Calculated properties

compound; symmetry; method; remark; PdSeS–PdSeTe mixing energy (Pca21 endmembers as reference) [meV/atom]
ordered PdSeTe₀.₇₅S₀.₂₅; P1, No. 1; PBE; doubtful: the cell and its end members may not have kept one structure; 28.82